Calculated properties

cyclo[CCHCHCHCHCHCHCH] adsorbate on the Al/Cu-terminated (001) surface of CuAl in its η2 phase (axis setting b < c < a) by rev-vdW-DF2 → net QTAIM charge on the adsorbate -1.81 e, adsorbate-induced work function change, one adsorbate per 1.23 nm² 0.31 eV, highest adsorbate normal-mode frequency (harmonic approximation) 3048 cm-1
hydrogen-passivated Si0.5Ge0.5(100)-2×1 surface (one H on each dimer atom), C atom (in C9H17N2Zr; bonded to H, 2 C and Zr; one of 5 alike) of the adsorbed product of the step Si-H* + ZrCp(NMe2)3 → Si-Zr(C5H5)(NMe2)2* + HNMe2, surface coverage 0.82 nm⁻² by PBEsol ΔSCF on r2SCAN+rVV10 geometries (remark: its lab check passed, but had no case like this; one random arrangement of the alloy; the product may have lower forms) → C 1s binding energy (referenced to the vacuum level of the adsorbate-free surface, calibrated to one measured line) 289.67 eV
C on Si's site near the interface of nitrided SiO2 on the polar faces of 4H-SiC, depth 1.9 Å in a-SiO2 from interface 2, C-face 4H-SiC(000-1)/nitrided SiO2, site bound to 4 O by TASK (remark: one site in one model; the same calculation in HSE06 missed its lab check) → (+1/0) charge transition level above the VBM of 4H-SiC 0.27 eV
Ge(110), with one H on each top Ge atom, after adsorbing 4.4 H per nm², 1.36 nm² cell by r2SCAN+rVV10 (remark: a rebuilt layer, which a real surface needn't reach) → Bader charge state (average net charge) of newly added H attached to 1 Ge -0.31 e, average H–Ge bond length of added H bonded to 1 Ge 1.531 angstrom
monoclinic HfO2 (space group P21/c), In on Hf's site next to Sc on Hf's site, charge -1, spin 1/2, about C1 symmetry by hybrid DFT (HSE06) (remark: a lower, rearranged state exists) → spin population summed over all Hf atoms -0.01 electrons, spin population summed over all In atoms 0.00 electrons, spin population summed over all O atoms 1.03 electrons, spin population summed over all Sc atoms -0.01 electrons
vapor-phase ligand metathesis of AlH(CH3)2 with SiH(CH3)3 giving AlH2(CH3) and Si(CH3)4 by ωB97X-D3(BJ) → length of the reacting Al–C bond in the first reactant 1.95 angstrom, Al–C Mayer bond order in the first reactant (reacting bond) 1.06, Hirshfeld charge of Al in the first reactant 0.55 e, reacting Si-H bond distance in reactant 2 1.49 angstrom, Mayer bond order of the second reactant's reacting silicon–hydrogen bond 0.94, Hirshfeld atomic charge q(Si) in the second reactant 0.36 e
boron phosphide (space group F-43m), P vacancy at the coherent twin boundary on (111), rotation-type twin, total supercell charge +1 by r2SCAN (VASP) (remark: not checked against measurements; uncertain by about 0.005 eV from the potential step across the fault) → dopant segregation energy at the site closest to the fault plane, taken from the side of the polar fault with the lower dopant energy, negative values meaning segregation is favored 0.147 eV, dopant segregation energy at the most favorable site near the fault, taken from the side of the polar fault with the lower dopant energy, negative values meaning segregation is favored 0.013 eV
amorphous indium-gallium oxide (1:5 In:Ga), O atom (bonded to 3 Ga at 1.85 to 1.91 Å) (the lower in coupling of 2 such), undefected host, quenched structure no. 5 by LAK on r2SCAN geometries (remark: such values missed their lab check; a learned potential made the glass) → ¹⁷O quadrupole coupling constant (C_Q) 5.45 MHz